Calculated properties

Formula  System  Method  Remark  ¹⁷O C_Q [MHz]
amorphous InGaZnO₄ quenched at 3 K/ps  O atom (bonded to 2 Ga and 1 Zn; 3.14 Å from the defect) at interstitial H (charge -1; as H on metal; nearest metals In at 1.9 Å, In at 2.0 Å, Ga at 2.7 Å, Ga at 2.8 Å and Zn at 3.0 Å)  LAK on r2SCAN geometries  such values missed their lab check; a learned potential made the glass; usually not the lowest form at this charge  5.08
amorphous indium gallium zinc oxide with an atomic ratio of In:Ga:Zn = 3:1:1  O atom (bonded to 1 In, 1 Ga and 2 Zn; 2.34 Å from the defect) at an O vacancy holding two H (charge 0; as two H on metals; the missing O was bonded to 3 In and 1 Ga; nearest metals Ga at 1.8 Å, In at 2.3 Å, In at 2.7 Å, In at 2.7 Å and In at 3.4 Å)  LAK on r2SCAN geometries  such values missed their lab check; a learned potential made the glass  -2.01